DFT results

- Au<sub>4</sub>FBr<sub>3</sub> in Cmm2, no. 35: TPSSh computed largest gap near E<sub>F</sub> 1.875 eV, computed energy gap between occupied and unoccupied states 1.875 eV
- FeCoPtNi in R3m, (11-20) surface, 3.9 Å film: HSE06 hybrid DFT (remark: doubtful: the k-mesh, or the interpolation on it, may be too coarse) work function Φ 4.5 eV
- KOsOBr4, Na substituting for K in a sheet, 1 in 4: r2SCAN meta-GGA work function Φ 6.5 eV
- In<sub>7</sub>PbO<sub>12</sub> in P1, no. 1, small pair separation: r2SCAN+SOC (remark: doubtful: it includes the strain energy of another functional's geometry) binding energy E<sub>b</sub> of the defect pair (negative for attraction) -0.480 eV
- Au<sub>3</sub>Ag<sub>2</sub>In<sub>3</sub> in P6<sub>3</sub>/mcm, no. 193: PET-MAD-S 1.6 (machine-learned potential) (remark: without LO-TO splitting) highest Γ-point phonon frequency 162 cm^-1
- Sr2SbBr in I41/amd: DFT (PBEsol) bulk modulus 28 GPa
- Sr<sub>2</sub>SH<sub>2</sub> in P-3m1, no. 164: r2SCAN-L average volume per atom 21 Å3/atom
- Hf<sub>3</sub>AlN in Cmcm, no. 63: HSE06 hybrid DFT D(E) averaged from about 0.4 eV below to about 0.4 eV above E<sub>F</sub> 0.381 states/eV per atom
- Nb<sub>2</sub>Sn<sub>3</sub>(001) surface in Cmce, no. 64, film thickness 10.6 Å: HSE06 hybrid DFT work function Φ 4.2 eV
- Mo2VSe2Te4 in P3m1: rVV10 computed energy gap between occupied and unoccupied states 0.000 eV
- Ti3GaN2 in P63/mmc, O substituting for N, 1 in 16: OFR2 (remark: doubtful: it includes the strain energy of another functional's geometry) substitution energy E<sub>sub</sub> -1.1 eV
- RuSe<sub>2</sub> in C2/m, no. 12, freestanding sheet, 3-layer-thick film: rVV10 E<sub>vac</sub> − E<sub>CBM</sub> 4.6 eV